Calculated properties

compound & case & method & remark & result \\
\hline
Si(100)-2×1 with the dangling bond of every dimer atom saturated by one Cl & etch step (*Si)2(*SiCl)Si• + NF3(g) → (*Si)2(*SiCl)SiF + NF2(g) (the dangling bond taking F from NF3), 1.18 nm² cell & r2SCAN+rVV10 & this method missed its lab check on barriers; semilocal DFT tends to lower or remove radicals' barriers & activation barrier (from the adsorbed state) 0.12 eV; transition-state energy (relative to the separated reactants) -0.06 eV; reverse barrier (from the adsorbed products) 3.28 eV; overall barrier (largest rise from any state to a later one, desorption included) 0.15 eV \\
α-cristobalite SiO$_{2}$(101) slab terminated by 4.9 single Si–OH groups per nm² of surface & etch step (*O)3Si(SH) + H2O(g) → (*O)3Si(OH) + H2S(g) (H2O replacing SH), 1.63 nm² cell & rev-vdW-DF2//r2SCAN+rVV10 & r2SCAN+rVV10 missed its lab check on barriers; a higher saddle may lie on the way & activation barrier (from the adsorbed state) 1.31 eV; transition-state energy (relative to the separated reactants) 0.61 eV; reverse barrier (from the adsorbed products) 1.38 eV \\